With DD-PBE0, we obtain for O vacancy in low-density a-InGaZnO4 (density 5.24 g/cm³) (168-atom supercell, sample 5) (remark: a learned potential made the glass; not checked against measurements; corrected for the glass's own relaxation) an Em (long-range, from the deepest site), q = +2 of 2.19 eV.